| formula | symmetry | system | theory | remark | result |
|---|---|---|---|---|---|
| Hf$_2$SiO | #194 | (0001)-plane biaxial strain: +1.5% | SG4 | doubtful | density of electronic states g(E) within roughly 0.2 eV on either side of the Fermi level 0.311 states/eV per atom |
| PdPt$_2$ | #139 | - | HSE06 | - | density of electronic states g(E) within roughly 0.2 eV on either side of the Fermi level 1.196 states/eV per atom; average band velocity magnitude at E$_F$ 4.773 10⁵ m/s |